## amorphous InGaZnO4 of low density (4.75 g/cm³), In atom (bonded to 5 O and 1 H; to 5 O without the defect; 2.04 Å from the defect) at an O vacancy holding one H (charge -1; as H on metal; the missing O was bonded to 2 In and 1 Ga; nearest metals Ga at 1.9 Å, In at 2.0 Å, In at 2.2 Å, Zn at 3.3 Å and Zn at 3.4 Å)
HSE06 on r²SCAN geometries results
remark: such values missed their lab check, which had only other elements; a learned potential made the glass; the structure isn't a minimum in HSE06; metals trap two of the electrons, and in HSE06 such forms are almost never as stable as charge +1; the sign means little, as η is near 1
¹¹⁵In nuclear quadrupole coupling constant (C_Q): 191 MHz

## amorphous 2:1:1 indium-gallium-zinc oxide, In atom (neighbours O at 2.08, 2.11, 2.11, 2.14 and 2.34 Å; nearest metal In at 3.30 Å; 2.76 Å from the defect) at interstitial H (charge +1; as a hydroxyl; nearest metals Ga at 2.4 Å, In at 2.7 Å, In at 2.8 Å, Ga at 2.9 Å and Zn at 3.0 Å)
DFT (r2SCAN) results
remark: such values missed their lab check, which had only other elements; a learned potential made the glass
¹¹⁵In nuclear quadrupole coupling constant (C_Q): 208 MHz
EFG tensor asymmetry: 0.09

## amorphous 1:1:2 indium-gallium-zinc oxide, In atom (bonded to 5 O; 3.93 Å from the defect) at an O vacancy (charge 0; the missing O was bonded to 1 In, 1 Ga and 2 Zn; nearest metals Zn at 1.8 Å, Ga at 2.1 Å, In at 2.5 Å, Zn at 2.6 Å and Zn at 2.9 Å)
HSE06 on r²SCAN geometries results
remark: such values missed their lab check, which had only other elements; a learned potential made the glass
¹¹⁵In nuclear quadrupole coupling constant (C_Q): -259 MHz

## amorphous In-Ga-Zn oxide (In:Ga:Zn = 3:1:2), In atom (bonded to 5 O at 2.01 to 2.22 Å), defect-free, quenched sample 2
LAK on r²SCAN geometries results
remark: such values missed their lab check, which had only other elements; a learned potential made the glass
¹¹⁵In nuclear quadrupole coupling constant (C_Q): -259 MHz

## amorphous In-Ga-O with In:Ga = 3:1, In atom (bonded to 5 O at 2.02 to 2.30 Å), defect-free, quenched sample 4
DFT (r2SCAN) results
remark: such values missed their lab check, which had only other elements; a learned potential made the glass
¹¹⁵In nuclear quadrupole coupling constant (C_Q): -260 MHz
EFG tensor asymmetry: 0.10

## amorphous In-Zn-O with In:Zn = 1:5, In atom (bonded to 6 O; 2.85 Å from the defect) at an O vacancy (charge +2; the missing O was bonded to 2 In and 2 Zn; nearest metals In at 1.8 Å, Zn at 2.2 Å, Zn at 2.5 Å, In at 2.9 Å and Zn at 3.2 Å)
DFT (r2SCAN) results
remark: such values missed their lab check, which had only other elements; a learned potential made the glass
¹¹⁵In nuclear quadrupole coupling constant (C_Q): 181 MHz
EFG tensor asymmetry: 0.10

## amorphous In-Ga oxide (In:Ga = 2:1), In atom (bonded to 6 O; 2.57 Å from the defect) at interstitial H (charge -1; as a hydroxyl; nearest metals Ga at 2.4 Å, In at 2.6 Å, In at 2.6 Å, Ga at 2.8 Å and In at 2.9 Å)
DFT (r2SCAN) results
remark: such values missed their lab check, which had only other elements; a learned potential made the glass; metals trap two of the electrons, and in HSE06 such forms are almost never as stable as charge +1
¹¹⁵In nuclear quadrupole coupling constant (C_Q): -88 MHz
EFG tensor asymmetry: 0.60

## amorphous In-Ga-Zn oxide (In:Ga:Zn = 3:1:1), In atom (bonded to 5 O; to 6 O without the defect; 2.37 Å from the defect) at an O vacancy (charge +2; the missing O was bonded to 4 In; nearest metals In at 2.3 Å, In at 2.4 Å, In at 2.5 Å, In at 2.6 Å and In at 3.6 Å)
HSE06 on r²SCAN geometries results
remark: such values missed their lab check, which had only other elements; a learned potential made the glass
¹¹⁵In nuclear quadrupole coupling constant (C_Q): -356 MHz

## amorphous In-Ga-Zn oxide (In:Ga:Zn = 2:2:1), In atom (bonded to 6 O; 3.88 Å from the defect) at interstitial H (charge +1; as a hydroxyl; nearest metals In at 2.3 Å, Ga at 2.6 Å, In at 2.6 Å, In at 2.7 Å and Ga at 2.9 Å)
LAK on r²SCAN geometries results
remark: such values missed their lab check, which had only other elements; a learned potential made the glass
¹¹⁵In nuclear quadrupole coupling constant (C_Q): -148 MHz

## amorphous In2O3 (a-In2O3), In atom (bonded to 5 O at 2.02 to 2.16 Å), defect-free, quenched sample 3
HSE06 on r²SCAN geometries results
remark: such values missed their lab check, which had only other elements; a learned potential made the glass
¹¹⁵In nuclear quadrupole coupling constant (C_Q): -94 MHz

## amorphous 10:1:1 indium-gallium-zinc oxide, In atom (bonded to 5 O; to 6 O without the defect; 2.51 Å from the defect) at an O vacancy (charge +2; the missing O was bonded to 4 In; nearest metals In at 2.2 Å, In at 2.5 Å, In at 2.6 Å, In at 2.6 Å and In at 3.7 Å)
DFT (r2SCAN) results
remark: such values missed their lab check, which had only other elements; a learned potential made the glass
¹¹⁵In nuclear quadrupole coupling constant (C_Q): 177 MHz
EFG tensor asymmetry: 0.89

## amorphous In-Ga-O with In:Ga = 1:1, In atom (bonded to 6 O at 2.06 to 2.39 Å), defect-free, quenched sample 2
r²SCAN with semicore states results
remark: such values missed their lab check, which had only other elements; a learned potential made the glass
¹¹⁵In nuclear quadrupole coupling constant (C_Q): -237 MHz

## amorphous 1:3:2 indium-gallium-zinc oxide, In atom (bonded to 6 O; to 5 O without the defect; 3.59 Å from the defect) at an O vacancy (charge +2; the missing O was bonded to 2 In, 1 Ga and 1 Zn; nearest metals In at 2.1 Å, Ga at 2.2 Å, Zn at 2.5 Å, Zn at 3.6 Å and In at 3.6 Å)
DFT (r2SCAN) results
remark: such values missed their lab check, which had only other elements; a learned potential made the glass
¹¹⁵In nuclear quadrupole coupling constant (C_Q): -305 MHz
EFG tensor asymmetry: 0.50

## amorphous In-Zn-O with In:Zn = 1:2, In atom (with a share of the trapped electrons; neighbours O at 2.24, 2.32, 2.48 and 2.54 Å; H at 2.06 Å; nearest metal In at 2.82 Å; 2.06 Å from the defect) at an O vacancy holding one H (charge -1; as H on metal; the missing O was bonded to 1 In and 2 Zn; nearest metals Zn at 1.8 Å, Zn at 2.0 Å, In at 2.2 Å, In at 3.2 Å and Zn at 3.3 Å)
HSE06 on r²SCAN geometries results
remark: such values missed their lab check, which had only other elements; a learned potential made the glass; it may ionize in a larger cell; metals trap two of the electrons, and in HSE06 such forms are almost never as stable as charge +1
¹¹⁵In nuclear quadrupole coupling constant (C_Q): -278 MHz
EFG tensor asymmetry: 0.78

## amorphous 2:3:1 indium-gallium-zinc oxide, In atom (bonded to 6 O; 3.47 Å from the defect) at an O vacancy holding one H (charge +1; as H on metal; the missing O was bonded to 2 In, 1 Ga and 1 Zn; nearest metals Ga at 1.8 Å, In at 2.1 Å, Zn at 2.5 Å, In at 2.5 Å and In at 3.6 Å)
HSE06 on r²SCAN geometries results
remark: such values missed their lab check, which had only other elements; a learned potential made the glass
¹¹⁵In nuclear quadrupole coupling constant (C_Q): 97 MHz

## amorphous 4:1:1 indium-gallium-zinc oxide, In atom (bonded to 5 O at 2.07 to 2.23 Å), defect-free, quenched sample 4
r²SCAN with semicore states results
remark: such values missed their lab check, which had only other elements; a learned potential made the glass
¹¹⁵In nuclear quadrupole coupling constant (C_Q): 377 MHz